| formula | space group | case | theory | remark | result |
|---|---|---|---|---|---|
| Nb2PtPd9 | #123 | Au_{Pd} (site 3 of 4), 1 in 18 | AM05 | - | density of states within about 0.4 eV of the Fermi level 0.624 states/eV per atom |
| Cu2Sb-type MnAlGe | P4/nmm | Cr substituting for Mn, 1 in 8 | r²SCAN | - | density of states within about 0.4 eV of the Fermi level 0.308 states/eV per atom; spin polarisation near the Fermi level 27.24 %; net spin moment of the cell 17.83 μB; largest spin moment on one atom 2.600 μB |
| Ti2TaZn6 | P6/mmm | neutral Ta-on-Zn antisite, 27-atom cell | LDA | - | density of states within about 0.4 eV of the Fermi level 0.724 states/eV per atom |
| Y6AgAuZn4 | #139 | - | GGA-PBEsol | - | density of states within about 0.4 eV of the Fermi level 0.816 states/eV per atom; energy of mixing from Y3AgZn2 and Y3AuZn2 in the P4/mmm structure -1.309 meV/atom |
| Cu2SnTe3 | #8 | Pt_{Sn}, 1 in 5 | HSE | - | density of states within about 0.4 eV of the Fermi level 0.229 states/eV per atom |
| NiAg2CuO4 | #10 | - | WC | - | density of states within about 0.4 eV of the Fermi level 0.660 states/eV per atom; spin polarisation near the Fermi level 11.33 %; largest spin moment on one atom 0.291 μB |
| Ir3Rh15Al16Ga2 | #12 | close pair | HSE | - | density of states within about 0.4 eV of the Fermi level 0.232 states/eV per atom |
| PtPd6Au | #123 | Ni_{Pt}, 1 in 4 | GGA-PBEsol | - | density of states within about 0.4 eV of the Fermi level 1.528 states/eV per atom; spin polarisation near the Fermi level -10.47 %; net spin moment of the cell 4.415 μB; largest spin moment on one atom 0.955 μB |
| Hf5C3Sn2 | #12 | P_{C} (site 2 of 2), 1 in 9 | r²SCAN+D3(BJ)+SOC | - | density of states within about 0.4 eV of the Fermi level 0.302 states/eV per atom |
| Au3Zn | #187 | Cd_{Zn}, 1 in 9 | r²SCAN+D4+SOC | doubtful | density of states within about 0.4 eV of the Fermi level 0.373 states/eV per atom |
| SrIrCoO6 | #149 | V_{O} (q = 0), 27-atom cell | optPBE-vdW | - | density of states within about 0.4 eV of the Fermi level 0.651 states/eV per atom |
| PtB | R-3m | Cu substituting for Pt, 1 in 14 | HSE | - | density of states within about 0.4 eV of the Fermi level 0.122 states/eV per atom |
| Pd3In | Pm-3m | - | HSE12s | - | density of states within about 0.4 eV of the Fermi level 0.437 states/eV per atom |
| BaCaIrGa | #160 | Ga_{Ir} (q = 0), 28-atom cell | SCAN+rVV10 | - | density of states within about 0.4 eV of the Fermi level 0.749 states/eV per atom |
| Ta5W4Pd | #123 | V_{Ta} (q = 0) (next to 4 Pd, 6 Ta and 4 W), 40-atom cell | r²SCAN+SOC | - | density of states within about 0.4 eV of the Fermi level 0.674 states/eV per atom |
| Co2ZrSi2 | #139 | Ir_{Co}, 10% Ir | r²SCAN | - | density of states within about 0.4 eV of the Fermi level 0.476 states/eV per atom |